Crystal  Space group  System  Method  Remark  Result
WMo2S6  P3m1  -  GFN1-xTB (tight binding)  doubtful: it relaxed to a cell whose proportions differ from the given one's by over 8%  mh* (harmonic average over directions) 0.771 mₑ
ErLa15Ni13  Amm2  -  PBE  -  mean atomic volume 23 Å3/atom
InGa3Te2Se2  P3m1  at 2 GPa  HSE06  -  theoretical band gap 0.6 eV
Hf3ZrS5Se3  Pm  uniaxial strain ∥ [100]: +4.5%, transverse dimensions constant  LDA  -  me* 0.44 mₑ